crystal, symmetry, method, permittivity at 633 nm (ε1), permittivity at 633 nm (ε2)
BaMg5Ge2, Immm, r2SCAN, 11, 24
ordered CaPt2In0.5Ga1.5, P-4m2, r2SCAN, -13, 18
MoPt2-type VPt2, Immm, r2SCAN, 6.2, 40
SrCa2Ge6, P6/mmm, r2SCAN, -3.4, 22
La6SbAs2Se3, C2/m, r2SCAN+rVV10, 6.9, 2.4
Pd4Pt5Ag2, C2/m, r2SCAN, -16, 20
Ba3LaS4, Cmmm, r2SCAN+rVV10, 2.3, 0.55
CaY2Sc, R3m, r2SCAN, -5.1, 17
ScAuP2, P4/nmm, r2SCAN, 5.1, 23
TiPd6Zn5, P2/m, r2SCAN, -3.8, 26
BaAl4, I4/mmm, r2SCAN, 5.1, 34
Ca3In2Ga4, C2/m, r2SCAN, 1.0, 28
Ta3Nb2W, P2_1/m, r2SCAN, -0.85, 16
PdTe2, Cmc2_1, r2SCAN+rVV10, -10, 31
La2RhTl8, P4/mmm, r2SCAN, -13, 18
Mg4In3Sn2, P-1, r2SCAN, -29, 27